Y5Si4 (100) (Pnma, no. 62) by r2SCAN → E_surf 1.1 J/m^2